Within r2SCAN-L, Mg4Sc3Ag in Im-3m (remark: doubtful: the cell and its end members may not have kept one structure) is found to have an energy of mixing from MgSc and MgAg in the Pm-3m structure of 56.79 meV/atom.